{"compound": "clean C54-TiSi₂(001)", "system": "surface Ti atom (bonded to 8 Si, and to S of the adsorbate; 0.1 Å below the adsorbate-free surface's top heavy atom) beside reacted SF4 (split into S (on Si and Ti), 3 × F (on Ti) and F (on Si and Ti)), surface coverage 0.64 nm⁻²", "method": "r2SCAN on r2SCAN+rVV10 geometries", "remark": "the thin slab distorts; the surface is metastable, as it has a lower form; other products may be lower", "Bader charge on Ti in the ground state [e]": 1.27, "final-state partial charge on Ti from Bader analysis, including the charge of the core hole [e]": 0.87}
{"compound": "thermal ALD of CuAl2 on Al/Cu-terminated θ-CuAl2(101) from [CuI]3, then AlCl3, then H2", "system": "doses: 10 Pa for 2 s then 100 Pa for 10 s then 100 Pa for 10 s, with 5 s purges", "method": "a mean-field microkinetic model on optB88-vdW//rev-vdW-DF2 (worse than guessing on published processes)", "remark": "this model missed its lab check; growth may be false or begin too cold, as the functionals may put it too far downhill; growth from the precursor alone may be false; saturation is unsure, as dense layers rebuild the surface; unlimited, CVD-like growth from an endless supply of gas, off the film's composition", "net growth per cycle (GPC) of Al at 300 °C [atoms/nm²]": 0.00, "net growth per cycle (GPC) of Cu at 300 °C [atoms/nm²]": 13000, "net growth per cycle (GPC) of Al at 400 °C [atoms/nm²]": 0.00, "net growth per cycle (GPC) of Cu at 400 °C [atoms/nm²]": 78000}
{"compound": "monolayer of MoS2, then modified (S replaced by F: 1.4 per nm²)", "system": "recoil ejection of MoF from the surface, kick along the outward normal to the group MoF as a whole with ligands that it shared with its neighbours, which has 5 Mo-S and 2 F-Mo bonds to the surface and whose Mo lies 1.58 Å below the highest atom, 1.40 nm² cell at 0 K", "method": "PBEsol on r2SCAN geometries", "remark": "not checked against measurements", "neutral MoF removal energy at frozen geometry [eV]": 13.08}
{"compound": "diamond cubic Si", "space_group": "Fd-3m", "system": "In_Si-Te_Si complex, q = 0, S = 1/2, approximately C_3v symmetry", "method": "DFT-HSE06", "remark": "the cell is far too small for this state", "spin population summed over all In atoms [electrons]": 0.01, "spin population summed over all Si atoms [electrons]": 0.96, "spin population summed over all Te atoms [electrons]": 0.02}
{"compound": "single Fe atom inserted into an amorphous SiN:H network with 20 at.% H", "system": "total cell charge -1, mean over cells of the lowest-energy site", "method": "DFT-r2SCAN", "remark": "this method missed its lab check; the glass is a bond-switching model", "nearest-neighbor distance of Fe [angstrom]": 1.66}
{"compound": "sinoite (Si₂N₂O)", "system": "F_O-O_N complex, charge +1, spin 1/2, about C1 symmetry, nucleus: O with 2 Si at 1.60 to 1.64 Å, 3.51 Å from the atom with the most spin", "method": "DFT-HSE06", "remark": "this charge is never the stable one", "principal component of A(¹⁷O) with the smallest absolute value [MHz]": -1.14, "¹⁷O principal hyperfine coupling constant (middle by magnitude) [MHz]": -1.16, "¹⁷O A-tensor eigenvalue of largest magnitude [MHz]": -6.05, "core-polarisation term of the isotropic ¹⁷O HFCC [MHz]": 1.07}
{"compound": "hydroxylated β-Ga₂O₃(010) surface with 5.8 terminal and 5.8 bridging OH groups per nm²", "system": "surface Ga atom (bonded to 5 O, and to O of the adsorbate; 1.8 Å below the adsorbate-free surface's top heavy atom) beside the adsorbed product of the step O-GaEt2* + H2O → O-GaEt(OH)* + C2H6 (earlier: GaEt3 binds at O-H and loses Et as C2H6), surface coverage 0.73 nm⁻²", "method": "r2SCAN ΔSCF on r2SCAN+rVV10 geometries", "remark": "its lab check passed, but had no case like this; the product may have lower forms", "EB(Ga 2p3/2) − EB(substrate Ga 2p3/2) [eV]": -0.19, "Ga 2p3/2 CLS in the initial-state approximation, relative to the substrate peak [eV]": -0.44, "final-state contribution to the Ga 2p3/2 core-level shift relative to the substrate peak [eV]": 0.25}
{"compound": "reaction Ru(hfac)2(CO)2* → Ru(hfac)2(CO)* + CO* on Ru(0001) precovered with 5.0 O per nm²", "system": "1.59 nm² cell, hfac: hexafluoroacetylacetonate", "method": "optB88-vdW//rev-vdW-DF2", "remark": "the same calculation in rev-vdW-DF2 missed its lab check on clean surfaces' barriers", "reaction barrier measured from the adsorbed reactant [eV]": 0.13, "ΔΔE_TS (covered − clean, each vs. gas phase) [eV]": 0.88}